First-principles data

## V5MoFe2 [I4/mmm]
MACE-MPA-0 (machine-learned potential) results
formation energy: -0.10 eV/atom

## InAl2Ga2Sb5 [Imm2]
DFT-r2SCAN results
formation energy: -0.23 eV/atom

## Y6CuSe3S2 [C2/m]
DFT-r2SCAN results
formation energy: -1.87 eV/atom

## Ag2SiTe3 [Cc]
DFT-HSE06 results
formation energy: -0.16 eV/atom

## AlNbO4 [C2/c]
vdW-DF-cx results
formation energy: -2.98 eV/atom

## Sc2Cu4Ni2Ge [C2/m]
SevenNet-0 (machine-learned potential) results
formation energy: -0.36 eV/atom

## Cs2FeF6 [P-3m1]
DFT-PBEsol results
formation energy: -2.45 eV/atom

## Ni8In [I4/mmm]
DFT-PBEsol results
formation energy: 0.00 eV/atom

## SrRuIrGa2 [I-4m2]
DFT-r2SCAN results
formation energy: -0.45 eV/atom

## Hf2Si [I4/mcm]
r²SCAN-L results
remark: doubtful: it includes the strain energy of another functional's geometry
formation energy: -0.71 eV/atom
measured: formation enthalpy = -190 kJ/mol (298 K)

## SrCu3Si2 [P63/mmc]
optPBE-vdW results
remark: doubtful: it includes the strain energy of another functional's geometry
formation energy: -0.19 eV/atom

## K2SrZn2S4 [C2/m]
PET-OMat-S (machine-learned potential) results
formation energy: -1.24 eV/atom

## Ti4Pt5Zn [P4/mmm]
DFT-r2SCAN results
formation energy: -0.92 eV/atom

## Ba4ZrTaRu2O12 [R-3m]
DFT-r2SCAN results
formation energy: -2.74 eV/atom

## Mo2Co3Si4 [Imm2]
DFT-PBEsol results
formation energy: -0.41 eV/atom

## TaRhCu4 [F-43m]
DFT-HSE06 results
formation energy: -0.12 eV/atom

## ZrCuGe [I4/mmm]
DFT (LDA) results
remark: doubtful: it includes the strain energy of another functional's geometry
formation energy: -0.66 eV/atom

## ZrTi2GeO8 [Cmm2]
BEEF-vdW results
remark: doubtful: it includes the strain energy of another functional's geometry
formation energy: -2.74 eV/atom

## BeSiAs2 [Pmn2_1]
SOGGA11 results
formation energy: -0.20 eV/atom

## GaAl7P7As [Cm]
rev-vdW-DF2 results
formation energy: -0.61 eV/atom

## VMnRuCo [F-43m]
r²SCAN+rVV10 results
formation energy: -0.24 eV/atom

## Ti2NiZn5 [I4/mmm]
DFT-PBEsol results
formation energy: -0.21 eV/atom

## SnPbSeTe [C2]
DFT-r2SCAN results
formation energy: -0.44 eV/atom

## K2Cd2SSe2 [C2/m]
DFT-PBEsol results
formation energy: -0.86 eV/atom

## CaIrSn3 [I4mm]
DFT (LDA) results
remark: doubtful: it includes the strain energy of another functional's geometry
formation energy: -0.37 eV/atom

## MnS6F2 [C2/m]
SOGGA results
remark: not the ground state; doubtful: it includes the strain energy of another functional's geometry
formation energy: -0.58 eV/atom

## Y4SnTe4 [C2/m]
SCAN+rVV10 results
remark: doubtful: it includes the strain energy of another functional's geometry
formation energy: -1.46 eV/atom

## Rb2NbBr2I4 [C2/m]
r²SCAN+SOC results
remark: doubtful: it includes the strain energy of another functional's geometry
formation energy: -1.37 eV/atom

## CuCdHgAlSe4 [I-4]
DFT (LDA) results
formation energy: -0.50 eV/atom

## La3Y2LuO9 [P3m1]
MACE-MPA-0+D3(BJ) (machine-learned potential) results
formation energy: -3.44 eV/atom

## La3Ag2NiGa2Sn [Amm2]
DFT-HSE06 results
formation energy: -0.55 eV/atom

## PtS2Cl2 [C2/m], sheet, 1 layer
vdW-DF2 results
remark: doubtful: it includes the strain energy of another functional's geometry
formation energy: -0.38 eV/atom